DFT results

[r2SCAN+rVV10] La3ScSe6 in Cmc21: electron effective mass along a = 1.3 m_0, electron effective mass m_e* along the c direction = 1.6 m_0, conduction-band effective mass along b = 13 m_0
[r²SCAN] F8Li2Np in I4/mmm: m_e* in the ab plane = 29 m_0, electron effective mass m_e* along the c direction = 15 m_0
[r²SCAN] BrClF4Fr2Os in Fmm2: electron effective mass m_e* along the c direction = 12 m_0, electron effective mass along a = 48 m_0
[r²SCAN] CaCsO9P3 in Pnma: conduction-band effective mass along b = 0.55 m_0, electron effective mass m_e* along the c direction = 0.57 m_0, electron effective mass along a = 0.57 m_0
[r2SCAN+U] CrF3Tl in P4/mbm: m_e* in the ab plane = 0.59 m_0, electron effective mass m_e* along the c direction = 0.51 m_0
[r2SCAN+rVV10] LiNaPaTe3 in Cmcm: electron effective mass along a = 2.6 m_0, conduction-band effective mass along b = 10 m_0, electron effective mass m_e* along the c direction = 23 m_0
[r²SCAN] Ga12O19Sr in P63mc: m_e* in the ab plane = 0.28 m_0, electron effective mass m_e* along the c direction = 0.30 m_0
[r2SCAN+U] perovskite CeLuO3: conduction-band effective mass along b = 9.2 m_0, electron effective mass along a = 10 m_0, electron effective mass m_e* along the c direction = 17 m_0
[r²SCAN] NiPdSb2Sc2 in Pm: CB effective mass m_e* at 22° from the a* direction = 0.59 m_0, conduction-band effective mass along b = 1.1 m_0, m_e* at 3° from [10−1] = 1.2 m_0
[r²SCAN] LaNa3P2 in P-3m1: m_e* in the ab plane = 0.53 m_0, electron effective mass m_e* along the c direction = 8.6 m_0
[r2SCAN+rVV10] I4InLiO12 in P-1: m_e* at 11° from [1−10] = 0.99 m_0, m_e* at 17° from [101] = 1.5 m_0, m_e* at 29° from [11−1] = 1.6 m_0
[r2SCAN+U+rVV10] VBrCl3 in P21/m: m_e* at 10° from [101] = 22 m_0, conduction-band effective mass along b = 24 m_0, CB effective mass m_e* at 26° from the a* direction = 38 m_0
[r²SCAN] OsSbAs in Pmn21: conduction-band effective mass along b = 0.52 m_0, electron effective mass along a = 0.67 m_0, electron effective mass m_e* along the c direction = 1.7 m_0
[r²SCAN] Sr5H(PO4)3 in P63/m: m_e* in the ab plane = 12 m_0, electron effective mass m_e* along the c direction = 0.65 m_0
[r²SCAN] Cu3K3S7Th2 in Cmcm: electron effective mass along a = 0.74 m_0, conduction-band effective mass along b = 1.2 m_0, electron effective mass m_e* along the c direction = 20 m_0
[r2SCAN+rVV10] C6H12N2O5 in C2/c: m_e* at 11° from [10−1] = 2.0 m_0, conduction-band effective mass along b = 3.5 m_0, m_e* at 2° from [101] = 7.9 m_0
[r²SCAN] Sr2BiPtO6 in C2/m: conduction-band effective mass along b = 8.4 m_0, effective electron mass at 3° to the ab-plane normal = 9.7 m_0, electron effective mass at 3° from the a axis = 26 m_0
[r2SCAN+U] BaF2MnO4P in P21/c: electron mass 19° off the c-axis = 9.9 m_0
[r²SCAN] As3LiO12Zr2 in R-3c: m_e* in the ab plane = 2.1 m_0, electron effective mass m_e* along the c direction = 2.0 m_0
[r2SCAN+U] CaF5Ni in C2/c: conduction-band effective mass along b = 2.0 m_0, electron effective mass at 2° from the a axis = 22 m_0
[r2SCAN+rVV10] CsRbNaCl3 in P21/m: effective electron mass at 7° to the ab-plane normal = 0.42 m_0, conduction-band effective mass along b = 0.43 m_0, electron effective mass at 7° from the a axis = 0.46 m_0
[r2SCAN+rVV10] F2O6P2U in P-3m1: m_e* in the ab plane = 5.8 m_0
[r2SCAN+rVV10] Cd2Cl8NaSc in P2/m: m_e* at 2° from [10−1] = 1.0 m_0, m_e* at 6° from [101] = 1.4 m_0, conduction-band effective mass along b = 2.1 m_0
[r2SCAN+U] F6LiNiRb2 in I4/mmm: m_e* in the ab plane = 7.0 m_0
[r2SCAN+rVV10] Cl2GeY2 in P-3m1: m_e* in the ab plane = 0.24 m_0, electron effective mass m_e* along the c direction = 1.0 m_0
[r2SCAN+rVV10] C12H13FO4 in P21: conduction-band effective mass along b = 3.1 m_0, electron effective mass along a = 12 m_0
[r²SCAN] KNa3O5Tc in C2/m: electron effective mass along a = 3.5 m_0, conduction-band effective mass along b = 8.0 m_0
[r2SCAN+U+rVV10] Br8CaMnSn2 in P2/m: electron mass 5° off the c-axis = 0.71 m_0, CB effective mass m_e* at 5° from the a* direction = 1.2 m_0, conduction-band effective mass along b = 2.7 m_0
[r²SCAN] F6MgSn in P312: m_e* in the ab plane = 0.65 m_0, electron effective mass m_e* along the c direction = 0.62 m_0
[r2SCAN+rVV10] ErK2PrSe4 in P2/m: conduction-band effective mass along b = 0.43 m_0, CB effective mass m_e* at 9° from the a* direction = 0.53 m_0, electron mass 9° off the c-axis = 0.81 m_0
[r²SCAN] AgAlGeO4 in I-4: m_e* in the ab plane = 0.41 m_0, electron effective mass m_e* along the c direction = 0.42 m_0
[r2SCAN+rVV10] Hg2InNaS4 in I-42m: m_e* in the ab plane = 0.15 m_0, electron effective mass m_e* along the c direction = 0.16 m_0